Simulation summary

Compound, System, Method, Remark, ¹⁷O C_Q [MHz]
low-density amorphous structure of InGaZnO4 at 5.24 grams per cubic centimetre, "O atom (bonded to 2 In and 1 Zn; to 2 In, 1 Ga and 1 Zn without the defect; 2.17 Å from the defect) at interstitial H (charge +1; as a hydroxyl; nearest metals Zn at 2.5 Å, Zn at 2.5 Å, In at 2.8 Å, In at 2.8 Å and Ga at 2.9 Å)", LAK on r2SCAN geometries, such values missed their lab check; a learned potential made the glass; includes a lasting rearrangement of the glass, 2.35